Calculated properties

formula, system, theory, average Born effective charge of Sc [e], average Born effective charge of Zr [e], average Born effective charge of O [e]
polar orthorhombic (Pca21) ZrO₂ with Sc on 6.25% of the cation sites and compensating vacancies on 1.56% of the O sites, "(111) film at -2% biaxial strain, one quasi-random Zr30Sc2O63 cell", r2SCAN+rVV10, 3.95, 5.35, -2.67